Computed values

With evGW0@PBEsol, we obtain for tetragonal Pb2ZrTiO6 (P4/mmm, No. 123) a calculated band gap of 2.63 eV.

Calculations on orthorhombic Mn2Fe4CoNi5 (Pmm2, No. 25) (+0.5% uniaxial strain along [010]) with HSE06 yield a calculated band gap of 0.00 eV.

With AM05, we obtain for hexagonal Ba2SrCl6 (P-62m, No. 189) (on the lattice of Ba2SrBr6) a calculated band gap of 4.33 eV.

With HSE06, we obtain for RbTiSe2 (C2/c) a calculated band gap of 1.89 eV.

With LDA, we obtain for orthorhombic Ag3Al5 (Pmmm, No. 47) (on the lattice of Ag3Sn5) a calculated band gap of 0.00 eV.

With SCAN0, we obtain for PbZrO3 (P21/m) a calculated band gap of 4.81 eV.

With PBE0@PBE, we obtain for trigonal ordered Cd0.5Zn0.5S (P3m1, No. 156) a calculated band gap of 3.14 eV.

Calculations on monoclinic Rb4ZnCdGeSn (Cm, No. 8) with HSE06 yield a calculated band gap of 0.66 eV.

Calculations on orthorhombic MgCd2ZnTe4 (Pmm2, No. 25) with HSE06 yield a calculated band gap of 2.01 eV.

Calculations on cubic MgAu2In (Fm-3m, No. 225) with HSE06 yield a calculated band gap of 0.00 eV.

With PBEsol, we obtain for hexagonal Mn3N (P6322, No. 182) a calculated band gap of 0.00 eV.

With N12, we obtain for trigonal KMoOsO6 (P312, No. 149) a calculated band gap of 0.00 eV.

Calculations on orthorhombic Nb6Cr5Ni (Immm, No. 71) with WC yield a calculated band gap of 0.00 eV.

Calculations on TiNb11 (Immm) (at 8 GPa) with r2SCAN yield a calculated band gap of 0.00 eV.

Calculations on monoclinic Cu2HgGeS3Se (Cm, No. 8) with PBE0-1/3 yield a calculated band gap of 2.36 eV.

Calculations on Cd2Zn3Se5 (I-4m2) (+3.6% biaxial strain in the (001) plane, other dimensions held) with RS-DDH yield a calculated band gap of 1.63 eV.

Calculations on BaScAgSe3 (P21/m) with SCAN0 yield a calculated band gap of 2.40 eV.

Calculations on rhombohedral SrLa2PbO6 (R-3, No. 148) with PBEsol+D3 yield a calculated band gap of 2.15 eV.

Calculations on Ti2TaSn (P42/mmc) (+2% biaxial strain in the (001) plane, other dimensions held) with optB88-vdW yield a calculated band gap of 0.00 eV.

With HSE06, we obtain for Sn2Pb3Si3 (Amm2) a calculated band gap of 0.00 eV.

Calculations on tetragonal CaRuO4 (I41/a, No. 88) with PBEsol (remark: not the ground state) yield a calculated band gap of 0.00 eV.

Calculations on Zr3Ru2Pt (P4/mmm) (+3% biaxial strain in the (001) plane) with LAK yield a calculated band gap of 0.00 eV.

With r2SCAN+D3(BJ), we obtain for orthorhombic C2H6Cl5SeTa (Cmc21, No. 36) (+1% biaxial strain in the (001) plane) a calculated band gap of 2.53 eV.

In experiments on CdS (phase not stated), the band gap is 2.4 eV (bulk macrocrystals). With PBEsol, we obtain for CdS (P42/mnm) a calculated band gap of 1.17 eV.

With rev-vdW-DF2, we obtain for triclinic C28H14F2N4 (P-1, No. 2) a calculated band gap of 0.23 eV.

With HISS, we obtain for U2PdC2 (I4/mmm) a calculated band gap of 0.00 eV.

Experimentally, unstrained HgSe (F-43m) has a band gap of 0.0 eV (zero-gap material). With DD-r2SCANH, we obtain for cinnabar-type HgSe (+1.2% shear strain between [11-20] and [1-100]) a calculated band gap of 1.43 eV.

Calculations on rhombohedral Cd2CrAl3O8 (R-3m, No. 166) (+3.38% shear strain between [11-20] and [0001]) with HSE06 yield a calculated band gap of 4.08 eV.

Calculations on hexagonal Ti3VAl2N2 (P-6m2, No. 187) with WC yield a calculated band gap of 0.00 eV.

With WC, we obtain for tetragonal Zn3Se2Te (I-4m2, No. 119) (+3% uniaxial strain along [100]) a calculated band gap of 0.74 eV.

With evGW0@r2SCAN, we obtain for rhombohedral BeHg2ZnTe4 (R3m, No. 160) a calculated band gap of 1.15 eV.

With GW (G0W0 from r2SCAN), we obtain for tetragonal NbVO5 (P4/nmm, No. 129) a calculated band gap of 3.22 eV.